Calculated properties

Ca2 Cl2 Cu1 O10 Po4 in P-1 by r²SCAN+U -> NN Cu–O separation 1.92 Å, NN Po–O separation 1.94 Å, NN Ca–O separation 2.26 Å, NN Cu–Cl separation 2.92 Å
Ir2 Nb1 Sr1 Ta1 in I-4m2 by DFT (r2SCAN) -> NN Nb–Ir separation 2.59 Å, NN Ta–Ir separation 2.59 Å, NN Sr–Ir separation 3.45 Å